DFT results

Task: estimate the r2SCAN+rVV10 result for the band of the O-H stretch of hydrogen-bonded OH bonded to Si (one mode per cell) at the reacting site after the step O-H* + HfCp2Cl2 → O-Hf(C5H5)2Cl* + HCl on SiO2(101) (α-cristobalite, 4.9 single silanols/nm²) (1.6 nm² cell) (remark: not checked against measurements; the product may have lower forms).
Answer: I_IR per cell (E ⊥ surface) 160 km/mol

Q: What does DFT-PBEsol give for the band of the antisymmetric Ge-H stretch of GeH3 bonded to Ge (4 modes per cell) at the reacting site after the step Ge2H6(g) → GeH3* + GeH3* (at the two atoms of one dimer (bare Ge and bare Ge)) on otherwise H-covered Ge(001)-2×1 (2.6 nm² cell) (remark: not checked against measurements; the product may have lower forms)?
A: The I_IR per cell (E ⊥ surface) is 17 km/mol.

Q: What does DFT-PBEsol give for the band of the N-C stretch of CH2 bonded to C and N (mixed with the N-C stretch of CH3 bonded to N; one mode per cell) at the reacting site after the step Si-H* + Hf(NEtMe)4 → Si-NEtMe* + HfH(NEtMe)3 on Si(100)-(2×1) with the dangling bond of each dimer atom saturated by H (1.2 nm² cell) (remark: not checked against measurements; the product may have lower forms; rough, from few k-points)?
A: The infrared intensity per cell, sum of the two in-plane polarizations is 160 km/mol.

Q: What does DFT-PBEsol give for the band of the umbrella of CH3 bonded to three Mo (mixed with the antisymmetric deformation of CH3 bonded to three Mo; one mode per cell) at the reacting site after the step NMe2* → NMe* + CH3* (earlier: NMe2 is adsorbed alone) on clean Mo(110) (1.1 nm² cell) (remark: not checked against measurements; the product may have lower forms)?
A: The I_IR per cell (E ⊥ surface) is 4.7 km/mol.

Q: What does HSE06-D3(BJ) give for the band of the rock of CH3 bonded to Si (the 2nd highest in wavenumber of 3 such; one mode per cell) at the reacting site after the step N-H* + SiMe3Cl → N-SiMe2Cl* + CH4 on (0001) face of beta-Si3N4 carrying 6.0 NH2 sites and 6.0 NH sites per nm² (1.5 nm² cell) (remark: not checked against measurements; the product may have lower forms)?
A: The I_IR per cell (E ⊥ surface) is 2.6 km/mol.

Q: What does DFT-PBEsol give for the band of the bend of OH bonded to Ga and In (the highest in wavenumber of 3 such; one mode per cell) at the reacting site before the step O-H* + O-AlMe2* → (O)2AlMe* + CH4 (earlier: AlMe3 monomer binds at O-H and loses Me as CH4) on a-InGaZnO4 terminated by OH at an areal density of 6.9 nm⁻² (1.2 nm² cell) (remark: not checked against measurements; one small patch, and a learned potential made the glass; rough, from few k-points)?
A: The infrared intensity per cell, sum of the two in-plane polarizations is 55 km/mol.

Task: estimate the DFT-PBEsol result for the band of the antisymmetric N-C stretch of CH3 bonded to N (mixed with the rock of CH3 bonded to N; the lower in wavenumber of 2 such; one mode per cell) at the reacting site after the step SiMe3(NMe2) → SiMe3* + NMe2* on clean Cu(111) (0.9 nm² cell) (remark: not checked against measurements; the product may have lower forms).
Answer: I_IR per cell (E ⊥ surface) 0.0 km/mol

Q: What does DFT-PBEsol give for the band of the Si-O stretch of O bonded to two Al and Si (one mode per cell) at the reacting site after the step O-H* + SiMe2(NMe2)2 → O-SiMe2(NMe2)* + HNMe2 on hydroxylated α-Al2O3(0001) with a bridging OH density of 15.3 nm⁻² (1.4 nm² cell) (remark: not checked against measurements; the product may have lower forms)?
A: The I_IR per cell (E ⊥ surface) is 160 km/mol.

Q: What does rev-vdW-DF2 give for the band of the antisymmetric Hf-O stretch of OH bonded to two Hf (mixed with the bend of OH bonded to two Hf; the higher in wavenumber of 2 such; one mode per cell) at the reacting site before the step O-HfCl3* + H2O → O-HfCl2(OH)* + HCl (earlier: HfCl4 binds at O-H and loses Cl as HCl) on amorphous HfO2 with 6.7 OH per nm² (1.2 nm² cell) (remark: not checked against measurements; one small patch, and a learned potential made the glass; less sure, as it couples to atoms that were held)?
A: The I_IR per cell (E ⊥ surface) is 22 km/mol.

Task: estimate the r2SCAN+rVV10 result for the band of the rock of CH3 bonded to Pt (mixed with the bend of CH bonded to two C and Pt; 5 modes per cell) at the reacting site after the step Pt(MeCp)Me3 → Pt(MeCp)Me2* + Me* on Ru(0001)-(2×2)-O (hcp hollow, 1/4 ML) (1.0 nm² cell) (remark: not checked against measurements; the product may have lower forms).
Answer: I_IR per cell (E ⊥ surface) 5.6 km/mol

Task: estimate the r2SCAN+rVV10 result for the band of the symmetric Co-O stretch of O bonded to three Co (one mode per cell) at the reacting site after the step MoO2Cl2 → MoOCl2* + O* on clean Co(0001) (0.8 nm² cell) (remark: not checked against measurements; the product may have lower forms).
Answer: I_IR per cell (E ⊥ surface) 3.2 km/mol

Q: What does DFT-PBEsol give for the band of the Hf-Cl stretch of Cl bonded to Hf (mixed with the antisymmetric Zr-O stretch of O bonded to Hf and two Zr; one mode per cell) at the reacting site after the step O-H* + HfCl4 → O-HfCl3* + HCl on hydroxylated (-111) surface of monoclinic ZrO2 with 4.5 bridging OH groups per nm² (1.3 nm² cell) (remark: not checked against measurements; the product may have lower forms; less sure, as it couples to atoms that were held)?
A: The I_IR per cell (E ⊥ surface) is 4.7 km/mol.